Within r2SCAN, the (100) face of rock-salt thorium nitride is found to have a workfunction of 2.2 eV. As measured, ThN (Fm-3m) has a work function of 3.1 eV.
Nb2Mn3Al [P63/mmc] (no spin) was studied in r2SCAN, where its rigidity modulus equals 89.7 GPa and its Young modulus equals 237 GPa.
Fe2Co2Al [R-3m] was studied in r2SCAN, where its rigidity modulus equals 106 GPa and its Young modulus equals 266 GPa.
CaCu6O8 [Fm-3m] was studied in HSE06 (remark: the magnetic order is undecided), where its largest site-resolved magnetic moment equals 0.68 Bohr magnetons, its magnetisation μ_0M equals 0.12 T and its energy change from FM to the most stable non-FM ordering equals -7 meV per magnetic atom.
The (110) face of Cu3WO6 [Pa-3] was studied in r2SCAN, where its γ_surf equals 0.7 J/m^2.
Be8Sn7GeAs16 [I-4] was studied in r2SCANh, where its formation energy per atom equals -0.3 eV per atom.
Pd6Hg2B [Fm-3m] was studied in r2SCAN, where its net spin moment equals 0.0 μ_B/atom.
Within an optimally tuned hybrid (PBE-based, with a spin-orbit correction), tetragonal rutile tin(IV) oxide is found to have a calculated E_g,dir − E_g,fund (OT hybrid functional) of 0.00 eV.
Within r2SCAN+rVV10, zinc-blende vanadium monoarsenide is found to have a largest site-resolved magnetic moment of 1.90 Bohr magnetons, a magnetisation μ_0M of 0.51 T, an absolute DOS spin polarization at E_F of 100 % and an energy change from FM to the most stable non-FM ordering of 150.9 meV per magnetic atom.
NiAs-type titanium monoarsenide was studied in r2SCAN, where its equilibrium crystal shape (ECS) elongation equals 1.11, its Wulff shape flatness equals 1, its area fraction of the dominant facet family in the Wulff shape equals 41 %, its area-averaged γ of the equilibrium crystal shape (ECS) equals 1.37 J/m^2, its formation energy of a 5 nm nanoparticle equals -0.861 eV per atom and its sphericity of the Wulff shape equals 0.95.
Within r2SCAN+rVV10, the (1-11) surface of Bi24NbSb7S48 [P1] is found to have a γ_surf of 0.4 J/m^2.
Within the study of a defect (r2SCAN, along one configuration coordinate), Zn on As's site in MgAs2 [I4122] is found to have a full width at half maximum of the defect emission at room temperature of 0.39 eV and a Huang-Rhys factor of the defect of 31.0.
Within r2SCAN+rVV10, TaRuP [Pnma] is found to have a rigidity modulus of 131 GPa and a Young modulus of 342 GPa.
K2Ca6Si4O15 [P2/c] (ion: H, by: interstitial, directions: 3) was studied in a learned potential (on structures that it relaxed and DFT didn't), where its MLFF-predicted migration energy E_m for 3D diffusion of H_i equals 1.559 eV.
NdBiAl2O6 [Imm2] was studied in HSE06 (remark: 4f moments left out), where its net spin moment equals 0.0 μ_B/atom.
The (31-1) surface of Ni3In2O8 [C2/m] was studied in r2SCAN, where its γ_surf equals 1.1 J/m^2.
Nb3Pt [Fm-3m] was studied in r2SCAN, where its formation energy per atom equals -0.3 eV per atom.
Bi4O7 [P-1] was studied in DD-r2SCANH with spin-orbit coupling, where its difference between the lowest direct and fundamental band gaps (E_dir − E_g) in DD-r2SCANH equals 0.09 eV.
Within r2SCAN, the (102) face of Ir3InGa2 [P4/mmm] is found to have a γ_surf of 1.5 J/m^2.
copper cadmium germanium sulfide (Cu2CdGeS4) [I-42m] was studied in DD-r2SCANH with spin-orbit coupling, where its difference between the lowest direct and fundamental band gaps (E_dir − E_g) in DD-r2SCANH equals 0.00 eV.
The (0001) face of Bi4GeTe7 [P-3m1] was studied in HSE06, as a correction to r2SCAN+rVV10, where its HSE06 ionisation potential (IP) equals 4.88 eV and its electron affinity χ of the lowest-energy surface calculated with HSE06 equals 4.15 eV.
Ag2SiS3 [P21/c] was studied in r2SCAN, where its ε_∞ (r2SCAN) equals 5.81.
Within r2SCAN+U, thortveitite-type manganese(II) diarsenate is found to have a largest site-resolved magnetic moment of 4.24 Bohr magnetons, a magnetisation μ_0M of 0.00 T and an energy change from FM to the most stable non-FM ordering of -5 meV per magnetic atom.
The (100) face of ScHf3Si4 [Pmm2] was studied in r2SCAN, where its γ_surf equals 1.8 J/m^2.
Ba7SrLa16Cu4Pt4O40 [C2/m] was studied in r2SCAN+U (remark: the magnetic order is undecided), where its largest site-resolved magnetic moment equals 0.63 Bohr magnetons, its magnetisation μ_0M equals 0.04 T and its energy change from FM to the most stable non-FM ordering equals 0.0 meV per magnetic atom.
Within r2SCAN, SrAcTl2 [Fm-3m] is found to have a volumetric mass density of 8.73 g/cm³, a formation energy with respect to competing phases of 8 meV/atom, an E_coh per atom of 2.88 eV per atom and a total density of states (TDOS) at E_F of 0.72 per eV per atom.
The (001) face of VS3 [P21/m] was studied in r2SCAN+D4, where its VBM depth below vacuum equals 5.2 eV.
Within r2SCAN, La2PtCu3 [Fmmm] is found to have a cell volume per atom of 21 Å^3/atom.
SrLaNiRuO6 [Cm] was studied in r2SCAN, where its largest site-resolved magnetic moment equals 1.59 Bohr magnetons, its magnetisation μ_0M equals 0.00 T and its energy change from FM to the most stable non-FM ordering equals -19 meV per magnetic atom.
BaInPb [P63/mmc] was studied in r2SCAN+rVV10, where its equilibrium crystal shape (ECS) elongation equals 1, its Wulff shape flatness equals 1.163, its area-averaged γ of the equilibrium crystal shape (ECS) equals 0.65 J/m^2, its formation energy of a 5 nm nanoparticle equals -0.483 eV per atom and its sphericity of the Wulff shape equals 0.92.
Within r2SCAN0, Ca8Pt6BNF48 [R-3] (no spin) is found to have a formation energy per atom of -2.5 eV per atom.
The (210) face of elpasolite Rb2NaYF6 was studied in r2SCAN, where its γ_surf equals 0.5 J/m^2.